Simulation summary

CsO2 (space group I4/mmm), Va_Cs^{×}, under -2% of biaxial strain in the (001) plane, 24-atom cell, Cs-rich by AM05 (remark: doubtful: it includes the strain energy of another functional's geometry) → formation energy E_f 3.22 eV
wurtzite AlN (space group P63mc), neutral H interstitial, 48-atom cell, N-rich by DFT (LDA) (remark: doubtful: it includes the strain energy of another functional's geometry) → formation energy E_f 3.22 eV
rutile O2Ti (space group P42/mnm), Va_O^{×}, 24-atom cell, O-rich by DFT-PBEsol (remark: doubtful: it includes the strain energy of another functional's geometry) → formation energy E_f 4.90 eV
Cl2CuN2Rh2 (space group R3m), Cu_Rh^{×} (site 2 of 2), 28-atom cell, from the pure elements by PET-OMAD-S (machine-learned potential) → formation energy E_f 0.81 eV